Formula  Case  Method  Remark  Thermochemical threshold energy at 0 K [eV]
gas-phase ion-pair formation e⁻ + Te(NMe2) → Te⁻ + NMe2⁺ (rearranged) + e⁻  -  ωB97M-V//ωB97X-D3(BJ)  not checked against measurements  5.68
formation of neutral Cl and a weakly bound [SiCl(thf)]⁻ fragment cluster by DEA to SiCl2(thf) in the gas phase  thf: tetrahydrofuran  CCSD(T)//ωB97X-D3(BJ)  not checked against measurements  3.66